Crystal & Case & Functional & Remark & Result \\
\hline
Ge-site-doped SiGe (F-43m) with 7.3×10²⁰ B atoms per cm³ (3.12% of that sublattice) & ordered alloy, neutral dopants in a periodic supercell, undoped r2SCAN lattice parameters, without SOC & LAK on r2SCAN geometries & not checked against measurements & dopant-induced VB edge shift (host-core reference) 0.067 eV; band-unfolding weight of the VBM state 99 %; VBM weight on B 1.6 %; shift of the conduction band minimum on doping, referenced to the host atomic cores 0.049 eV; fraction of spectral weight preserved at the conduction band edge 99 %; B share of the CB edge 0.4 % \\
Ge-site-doped SiGe (F-43m) with 7.3×10²⁰ Sb atoms per cm³ (3.12% of that sublattice) & ordered alloy, neutral dopants in a periodic supercell, undoped r2SCAN lattice parameters, without SOC & TASK on r2SCAN geometries & not checked against measurements & dopant-induced VB edge shift (host-core reference) -0.047 eV; band-unfolding weight of the VBM state 100 %; VBM weight on Sb 2.4 %; shift of the conduction band minimum on doping, referenced to the host atomic cores -0.079 eV; fraction of spectral weight preserved at the conduction band edge 98 %; Sb share of the CB edge 4.5 % \\
InGaZnO4 (R3m) with Zr on 6.25% of the In sites (7.7×10²⁰ cm⁻³) & crystal with Ga and Zn in separate layers, periodic array of neutral dopants, at the undoped r2SCAN lattice, no spin-orbit coupling & r2SCAN & not checked against measurements & dopant-induced VB edge shift (host-core reference) -0.002 eV; band-unfolding weight of the VBM state 98 %; VBM weight on Zr 0.0 %; shift of the conduction band minimum on doping, referenced to the host atomic cores 0.037 eV; fraction of spectral weight preserved at the conduction band edge 98 %; Zr share of the CB edge 0.4 % \\
R3m-phase InGaZnO$_{4}$ doped on the In site at Nb/(Nb + In) = 25 at.% (3.1×10²¹ Nb atoms/cm³) & crystal with Ga and Zn in separate layers, periodic array of neutral dopants, at the undoped r2SCAN lattice, site symmetry 3m, no spin-orbit coupling & HSE06 on r2SCAN geometries & not checked against measurements; another form is close in energy, and other methods may prefer it; its carriers are neither clearly free nor bound & dopant-induced VB edge shift (host-core reference) -0.011 eV; band-unfolding weight of the VBM state 98 %; VBM weight on Nb 0.1 %; energy of the minority-spin valence band edge relative to the majority-spin edge 0.008 eV \\
substitutional Ge_(1−x)In_x (Fd-3m, x = 3.12%, [In] = 1.4×10²¹ cm⁻³) & periodically doped with neutral impurities, r2SCAN cell parameters from before doping, excluding SOC, CB edge read at the L point & TASK on r2SCAN geometries & not checked against measurements & dopant-induced VB edge shift (host-core reference) 0.236 eV; band-unfolding weight of the VBM state 92 %; VBM weight on In 5.6 %; shift of the conduction band minimum on doping, referenced to the host atomic cores 0.123 eV; fraction of spectral weight preserved at the conduction band edge 90 %; In share of the CB edge 1.2 % \\
Br-doped 2H-WS$_{2}$ (P63/mmc) with 1.56% of S sites substituted (5.7×10²⁰ cm⁻³) & bulk layered structure, periodically repeated neutral impurities, r2SCAN+rVV10 lattice of the pure host, spin-orbit coupling not included & LAK on r2SCAN+rVV10 geometries & not checked against measurements; its carriers are neither clearly free nor bound & dopant-induced VB edge shift (host-core reference) -0.023 eV; band-unfolding weight of the VBM state 99 %; VBM weight on Br 0.2 %; energy of the minority-spin valence band edge relative to the majority-spin edge 0.026 eV \\
B-doped Si (Fd-3m, 7.7×10²⁰ cm⁻³, 1.56 at.% substitutional B) & without spin-orbit coupling, periodic arrangement of neutral dopant atoms, undoped bulk r2SCAN cell dimensions & TASK on r2SCAN geometries & not checked against measurements & dopant-induced VB edge shift (host-core reference) 0.093 eV; band-unfolding weight of the VBM state 99 %; VBM weight on B 2.3 %; shift of the conduction band minimum on doping, referenced to the host atomic cores 0.076 eV; fraction of spectral weight preserved at the conduction band edge 100 %; B share of the CB edge 0.6 % \\
4H-SiC (P63mc) with Ge on 0.781% of the Si sites (3.8×10²⁰ cm⁻³) & periodic array of neutral dopants, site beside 4 C (hexagonal), at the undoped r2SCAN lattice, site symmetry 3m, no spin-orbit coupling & r2SCAN & not checked against measurements; another form is close in energy, and other methods may prefer it & dopant-induced VB edge shift (host-core reference) 0.002 eV; band-unfolding weight of the VBM state 100 %; VBM weight on Ge 0.3 %; shift of the conduction band minimum on doping, referenced to the host atomic cores 0.006 eV; fraction of spectral weight preserved at the conduction band edge 99 %; Ge share of the CB edge 0.5 % \\
3C-SiC (space group F-43m) doped with 1.8×10²¹ cm⁻³ In occupying 3.7% of the C sites & without spin-orbit coupling, periodic arrangement of neutral dopant atoms, undoped bulk r2SCAN cell dimensions & LAK on r2SCAN geometries & not checked against measurements & dopant-induced VB edge shift (host-core reference) -0.254 eV; band-unfolding weight of the VBM state 79 %; VBM weight on In 0.9 %; energy of the minority-spin valence band edge relative to the majority-spin edge 0.015 eV; shift of the conduction band minimum on doping, referenced to the host atomic cores -0.050 eV; fraction of spectral weight preserved at the conduction band edge 88 % \\
Si-site-doped SiGe (F-43m) with 8.7×10²⁰ Bi atoms per cm³ (3.7% of that sublattice) & ordered alloy, neutral dopants in a periodic supercell, undoped r2SCAN lattice parameters, without SOC & LAK on r2SCAN geometries & not checked against measurements & dopant-induced VB edge shift (host-core reference) -0.010 eV; band-unfolding weight of the VBM state 98 %; VBM weight on Bi 4.4 %; shift of the conduction band minimum on doping, referenced to the host atomic cores -0.082 eV; fraction of spectral weight preserved at the conduction band edge 89 %; Bi share of the CB edge 5.5 % \\
R3m-phase InGaZnO$_{4}$ doped on the Ga site at Sb/(Sb + Ga) = 25 at.% (3.1×10²¹ Sb atoms/cm³) & Ga and Zn ordered into separate layers, periodic impurities in the neutral charge state, lattice vectors from r2SCAN before doping, SOC off & TASK on r2SCAN geometries & not checked against measurements & dopant-induced VB edge shift (host-core reference) 0.030 eV; band-unfolding weight of the VBM state 86 %; VBM weight on Sb 0.3 % \\
InP (F-43m) with Ge on 3.12% of the In sites (6.1×10²⁰ cm⁻³) & periodic array of neutral dopants, at the undoped r2SCAN+rVV10 lattice, no spin-orbit coupling & r2SCAN & not checked against measurements; its carriers are neither clearly free nor bound & dopant-induced VB edge shift (host-core reference) -0.034 eV; band-unfolding weight of the VBM state 99 %; VBM weight on Ge 0.3 % \\
C-doped SiGe (F-43m, 6.25% of Si sites substituted, 1.5×10²¹ cm⁻³) & ordered alloy, neutral dopants in a periodic supercell, undoped r2SCAN lattice parameters, without SOC & HSE06 on r2SCAN geometries & not checked against measurements & dopant-induced VB edge shift (host-core reference) -0.012 eV; band-unfolding weight of the VBM state 94 %; VBM weight on C 2.8 %; shift of the conduction band minimum on doping, referenced to the host atomic cores 0.009 eV; fraction of spectral weight preserved at the conduction band edge 95 %; C share of the CB edge 3.3 % \\
GaN (P63mc) with Ge on 1.39% of the Ga sites (6.1×10²⁰ cm⁻³) & periodic array of neutral dopants, at the undoped r2SCAN lattice, no spin-orbit coupling & LAK on r2SCAN geometries & not checked against measurements & dopant-induced VB edge shift (host-core reference) -0.030 eV; band-unfolding weight of the VBM state 99 %; VBM weight on Ge 0.1 %; shift of the conduction band minimum on doping, referenced to the host atomic cores -0.064 eV; fraction of spectral weight preserved at the conduction band edge 99 %; Ge share of the CB edge 1.3 % \\
ZnO (P63mc) with Sr on 2.78% of the Zn sites (1.2×10²¹ cm⁻³) & periodic array of neutral dopants, at the undoped r2SCAN lattice, no spin-orbit coupling & r2SCAN & not checked against measurements & dopant-induced VB edge shift (host-core reference) 0.015 eV; band-unfolding weight of the VBM state 93 %; VBM weight on Sr 0.2 %; shift of the conduction band minimum on doping, referenced to the host atomic cores 0.090 eV; fraction of spectral weight preserved at the conduction band edge 94 %; Sr share of the CB edge 0.7 % \\
ZnO (P63mc) at a doping level of 1.2×10²¹ cm⁻³ (2.78% substitution of Zn by Nb) & periodic array of neutral dopants, at the undoped r2SCAN lattice, site symmetry m, no spin-orbit coupling & r2SCAN & not checked against measurements; another form is close in energy, and other methods may prefer it; dopant states pin the Fermi level, so the carrier count is an estimate & dopant-induced VB edge shift (host-core reference) -0.022 eV; band-unfolding weight of the VBM state 85 %; VBM weight on Nb 0.1 %; energy of the minority-spin valence band edge relative to the majority-spin edge 0.003 eV; shift of the conduction band minimum on doping, referenced to the host atomic cores -0.019 eV; fraction of spectral weight preserved at the conduction band edge 97 % \\
ZnO (P63mc) at a doping level of 1.2×10²¹ cm⁻³ (2.78% substitution of Zn by Mg) & without spin-orbit coupling, periodic arrangement of neutral dopant atoms, undoped bulk r2SCAN cell dimensions & LAK on r2SCAN geometries & not checked against measurements & dopant-induced VB edge shift (host-core reference) -0.026 eV; band-unfolding weight of the VBM state 97 %; VBM weight on Mg 0.0 %; shift of the conduction band minimum on doping, referenced to the host atomic cores 0.037 eV; fraction of spectral weight preserved at the conduction band edge 100 %; Mg share of the CB edge 0.6 % \\
In2O3 (Ia-3) with Zr on 6.25% of the In sites (1.9×10²¹ cm⁻³) & periodic array of neutral dopants, site beside 6 O, at the undoped r2SCAN lattice, site symmetry 2, no spin-orbit coupling & r2SCAN & not checked against measurements; another form is close in energy, and other methods may prefer it & dopant-induced VB edge shift (host-core reference) -0.105 eV; band-unfolding weight of the VBM state 90 %; VBM weight on Zr 0.2 %; shift of the conduction band minimum on doping, referenced to the host atomic cores 0.111 eV; fraction of spectral weight preserved at the conduction band edge 95 %; Zr share of the CB edge 1.1 % \\
P-doped Ge (Fd-3m, 8.1×10²⁰ cm⁻³, 1.85 at.% substitutional P) & periodically doped with neutral impurities, r2SCAN cell parameters from before doping, excluding SOC, CB edge read at the L point & TASK on r2SCAN geometries & not checked against measurements & dopant-induced VB edge shift (host-core reference) -0.076 eV; band-unfolding weight of the VBM state 98 %; VBM weight on P 1.3 %; shift of the conduction band minimum on doping, referenced to the host atomic cores -0.157 eV; fraction of spectral weight preserved at the conduction band edge 88 %; P share of the CB edge 6.5 % \\
3C-SiC (space group F-43m) doped with 1.5×10²¹ cm⁻³ Ga occupying 3.12% of the Si sites & without spin-orbit coupling, periodic arrangement of neutral dopant atoms, undoped bulk r2SCAN cell dimensions & LAK on r2SCAN geometries & not checked against measurements & dopant-induced VB edge shift (host-core reference) 0.147 eV; band-unfolding weight of the VBM state 87 %; VBM weight on Ga 4.9 %; shift of the conduction band minimum on doping, referenced to the host atomic cores 0.105 eV; fraction of spectral weight preserved at the conduction band edge 98 %; Ga share of the CB edge 2.1 % \\
As-site-doped InAs (F-43m) with 2.8×10²⁰ Te atoms per cm³ (1.56% of that sublattice) & periodic dopant array, charge state q = 0, cell fixed to the undoped r2SCAN+rVV10 lattice, no SOC & r2SCAN & not checked against measurements & dopant-induced VB edge shift (host-core reference) -0.025 eV; band-unfolding weight of the VBM state 99 %; VBM weight on Te 1.0 %; shift of the conduction band minimum on doping, referenced to the host atomic cores -0.011 eV; fraction of spectral weight preserved at the conduction band edge 100 %; Te share of the CB edge 0.4 % \\
GaN (P63mc) at a doping level of 2.7×10²¹ cm⁻³ (6.25% substitution of N by S) & without spin-orbit coupling, periodic arrangement of neutral dopant atoms, undoped bulk r2SCAN cell dimensions & TASK on r2SCAN geometries & not checked against measurements; its carriers are neither clearly free nor bound & dopant-induced VB edge shift (host-core reference) -0.033 eV; band-unfolding weight of the VBM state 93 %; VBM weight on S 8.4 % \\
Tl-doped SiGe (F-43m, 6.25% of Si sites substituted, 1.5×10²¹ cm⁻³) & ordered alloy, neutral dopants in a periodic supercell, undoped r2SCAN lattice parameters, without SOC & LAK on r2SCAN geometries & not checked against measurements & dopant-induced VB edge shift (host-core reference) 0.375 eV; band-unfolding weight of the VBM state 78 %; VBM weight on Tl 9.9 %; shift of the conduction band minimum on doping, referenced to the host atomic cores 0.104 eV; fraction of spectral weight preserved at the conduction band edge 95 %; Tl share of the CB edge 2.8 % \\
monoclinic β-Ga$_{2}$O$_{3}$ (C2/m) with 4.17% of the Ga atoms replaced by Zr (1.6×10²¹ cm⁻³) & periodically repeated neutral dopants, site with 6 O neighbors and point symmetry m, r2SCAN lattice constants of the pristine host, no SOC & HSE06 on r2SCAN geometries & not checked against measurements & dopant-induced VB edge shift (host-core reference) -0.068 eV; band-unfolding weight of the VBM state 94 %; VBM weight on Zr 0.0 %; shift of the conduction band minimum on doping, referenced to the host atomic cores -0.091 eV; fraction of spectral weight preserved at the conduction band edge 96 %; Zr share of the CB edge 0.9 % \\
3C-SiC:Sb (F-43m, 0.926% of C sites, [Sb] = 4.5×10²⁰ cm⁻³) & without spin-orbit coupling, periodic arrangement of neutral dopant atoms, undoped bulk r2SCAN cell dimensions & TASK on r2SCAN geometries & not checked against measurements & dopant-induced VB edge shift (host-core reference) 0.172 eV; band-unfolding weight of the VBM state 52 %; VBM weight on Sb 18 %; shift of the conduction band minimum on doping, referenced to the host atomic cores -0.060 eV; fraction of spectral weight preserved at the conduction band edge 98 %; Sb share of the CB edge 1.7 % \\
Ge-doped InP (F-43m, 6.25% of In sites substituted, 1.2×10²¹ cm⁻³) & periodic dopant array, charge state q = 0, cell fixed to the undoped r2SCAN+rVV10 lattice, no SOC & TASK on r2SCAN geometries & not checked against measurements; its carriers are neither clearly free nor bound & dopant-induced VB edge shift (host-core reference) -0.058 eV; band-unfolding weight of the VBM state 98 %; VBM weight on Ge 0.6 %; energy of the minority-spin valence band edge relative to the majority-spin edge 0.034 eV \\
Ce-doped SnO$_{2}$ (P42/mnm, 6.25% of Sn sites substituted, 1.7×10²¹ cm⁻³) & without spin-orbit coupling, periodic arrangement of neutral dopant atoms, undoped bulk r2SCAN cell dimensions & HSE06 on r2SCAN geometries & not checked against measurements & dopant-induced VB edge shift (host-core reference) -0.007 eV; band-unfolding weight of the VBM state 98 %; VBM weight on Ce 0.0 %; shift of the conduction band minimum on doping, referenced to the host atomic cores 0.370 eV; fraction of spectral weight preserved at the conduction band edge 86 %; Ce share of the CB edge 0.5 % \\
GaN (P63mc) at a doping level of 1.2×10²¹ cm⁻³ (2.78% substitution of Ga by Sn) & without spin-orbit coupling, periodic arrangement of neutral dopant atoms, undoped bulk r2SCAN cell dimensions & LAK on r2SCAN geometries & not checked against measurements & dopant-induced VB edge shift (host-core reference) -0.044 eV; band-unfolding weight of the VBM state 98 %; VBM weight on Sn 0.3 %; shift of the conduction band minimum on doping, referenced to the host atomic cores -0.172 eV; fraction of spectral weight preserved at the conduction band edge 97 %; Sn share of the CB edge 3.9 % \\
As-doped 2H-MoTe$_{2}$ (P63/mmc) with 2.08% of Te sites substituted (5.4×10²⁰ cm⁻³) & bulk layered structure, periodically repeated neutral impurities, r2SCAN+rVV10 lattice of the pure host, spin-orbit coupling not included & r2SCAN on r2SCAN+rVV10 geometries & not checked against measurements & dopant-induced VB edge shift (host-core reference) 0.127 eV; band-unfolding weight of the VBM state 79 %; VBM weight on As 5.8 %; shift of the conduction band minimum on doping, referenced to the host atomic cores 0.029 eV; fraction of spectral weight preserved at the conduction band edge 98 %; As share of the CB edge 0.2 % \\
Re-doped 2H-WSe$_{2}$ (P63/mmc) with 4.17% of W sites substituted (6.7×10²⁰ cm⁻³) & bulk layered crystal, periodic array of neutral dopants, at the undoped r2SCAN+rVV10 lattice, site symmetry mm2, no spin-orbit coupling & LAK on r2SCAN+rVV10 geometries & not checked against measurements; another form is close in energy, and other methods may prefer it & dopant-induced VB edge shift (host-core reference) -0.034 eV; band-unfolding weight of the VBM state 96 %; VBM weight on Re 4.7 %; energy of the minority-spin valence band edge relative to the majority-spin edge 0.054 eV; shift of the conduction band minimum on doping, referenced to the host atomic cores -0.011 eV; fraction of spectral weight preserved at the conduction band edge 84 % \\
Sn-doped Si$_{3}$Ge (P-4m2, 3.12% of Ge sites substituted, 3.8×10²⁰ cm⁻³) & ordered alloy, neutral dopants in a periodic supercell, undoped r2SCAN lattice parameters, without SOC & HSE06 on r2SCAN geometries & not checked against measurements & dopant-induced VB edge shift (host-core reference) 0.016 eV; band-unfolding weight of the VBM state 99 %; VBM weight on Sn 2.1 %; shift of the conduction band minimum on doping, referenced to the host atomic cores -0.005 eV; fraction of spectral weight preserved at the conduction band edge 100 %; Sn share of the CB edge 1.5 % \\
SiGe (F-43m) with In on 6.25% of the Ge sites (1.5×10²¹ cm⁻³) & ordered alloy, periodic array of neutral dopants, at the undoped r2SCAN lattice, no spin-orbit coupling & HSE06 on r2SCAN geometries & not checked against measurements & dopant-induced VB edge shift (host-core reference) 0.259 eV; band-unfolding weight of the VBM state 89 %; VBM weight on In 7.9 %; shift of the conduction band minimum on doping, referenced to the host atomic cores 0.089 eV; fraction of spectral weight preserved at the conduction band edge 97 %; In share of the CB edge 3.1 % \\